{"compound": "HgMoO4", "space_group": "C2/c", "system": "neutral O vacancy", "method": "HSE", "change in total cell magnetization due to one vacancy [Bohr magnetons]": 0.00}
{"compound": "wurtzite HgSe", "method": "HSE06+D3", "formation energy [eV atom⁻¹]": -0.27, "measured": "HgSe (α, F-43m): formation enthalpy -60 kJ/mol (298.15 K, third-law evaluation, gas flow vapour pressure)"}
{"compound": "rhombohedral BiMg2FeO6", "space_group": "R3", "system": "start: r²SCAN", "method": "DFT (r2SCAN)", "band gap of the r2SCAN starting point for G0W0 [eV]": 1.22}
{"compound": "FeGaO4", "space_group": "P21/c", "system": "(11-1) surface", "method": "r²SCAN", "ionization potential (IP) [eV]": 7.81}
{"compound": "monoclinic Rh7Bi4S4", "space_group": "C2/m", "method": "r²SCAN", "formation energy [eV atom⁻¹]": -0.40}
{"compound": "Ga2Se3", "space_group": "R-3m", "method": "HSE", "computed minimum direct band gap [eV]": 0.55, "measured": "Ga2Se3 (α, sphalerite, F-43m): smallest direct gap 2.1 eV"}
{"compound": "Mg2SiO4", "space_group": "Fd-3m", "method": "r²SCAN", "formation energy [eV atom⁻¹]": -3.02, "measured": "formation enthalpy -2133 kJ/mol, or -3.1584 eV/atom (γ, 298 K)"}
{"compound": "L21 Co2FeAl(110) slab", "method": "RPBE", "DFT-RPBE adsorption energy E_ads of O [eV]": -0.45}